With DFT (LDA), we obtain for a 2D sheet of trigonal InGaSe₂ [#156] (4L) an electron band mass of 0.13 m0.
With SevenNet-l3i5 (machine-learned potential), we obtain for triclinic Mg₂SiGeO₆ [#1] a volume per atom of 10.4 A^3/atom.
Calculations on the (010) surface of TiSnO4 [Cmmm] (6.7 Å film) with DFT (LDA) yield a theoretical band gap E_g of 2.45 eV.
Calculations on substitutional indium on the platinum site (In(Pt)) in trigonal SnPt₂Se₆ [#164] (doped with 25% indium) with rSCAN yield a mean density of states in a window of roughly ±0.4 eV centred on E_F of 0.252 states/eV per atom.